DFT results

YGaAlN3 (space group Cm) was studied in HSE06@PBE, where its computed band gap equals 3.72 eV. Within LDA, CsRbPdHgI6 (space group I-4m2) (remark: doubtful) is found to have a hole mass (harmonic mean over directions) of 1.267 m_e. Within LAK, ZrSnN2Cl2 (space group C2/m) is found to have a mean electron effective mass of 0.67 m_e. Within revPBE, the (10-10) hcp Ag surface (space group P63/mmc) (4.9 Å film) is found to have a work function of 4.16 eV. In experiments on Ag (Fm-3m), the work function is 4.64 eV. ordered LiTa0.5Nb0.5O3 (space group R3) was studied in HSE06@PBE, where its computed band gap equals 5.44 eV. Within LDA, the (100) Cu2Sb-type MnAlGe surface (5.8 Å film) is found to have a work function of 4.55 eV. Within PBE+D3(BJ), a two-dimensional crystal of BiSb3Se4Te2 (space group Pm) (1 layer) is found to have an electron affinity of 4.60 eV. Within PBEsol, Cl substituting for N (site 2 of 2) in Hf5CN4 (space group Immm) (12.5% Cl) is found to have a density of states within about 0.4 eV of the Fermi level of 0.291 states/eV per atom.